Computed values

With r2SCAN+rVV10, we obtain for Pb/Ta co-substituted anatase TiO2 with 1 Pb and 2 Ta on the Ti sublattice per 16 f.u. (most favorable arrangement found, P1 symmetry, no external stress) (remark: not checked against measurements) an effective coordination number of Ta of 5.9, a largest tantalum shift from the ideal position of 0.21 Å, a mean Pb–X distance (X = bonded atom) of 2.417 Å, a shortest nearest-neighbour bond length at Pb sites of 2.389 Å, an effective coordination number of Pb of 6 and a largest lead shift from the ideal position of 0.16 Å.
With r2SCAN+rVV10, we obtain for antipolar orthorhombic (Pbca) Hf0.5Zr0.5O2 with Ba on 3.12% of the cation sites and Ta on 6.25% of the cation sites (stress-free, one quasi-random Zr15Hf14Ta2BaO64 cell) an effective coordination number of Ta of 6.7, an average length of bonds to Ta of 2.049 Å, an effective coordination number of Hf of 6.8, an average length of bonds to Hf of 2.136 Å, an effective coordination number of Zr of 6.7 and an average length of bonds to Zr of 2.148 Å.
With r2SCAN+rVV10, we obtain for NaTaO3 in its perovskite form (biaxially strained (001) film, ε = +2%, space group P1) (remark: not checked against measurements) an effective coordination number of Ta of 5.9, a largest tantalum shift from the ideal position of 0.07 Å and a largest oxygen shift from the ideal position of 0.44 Å.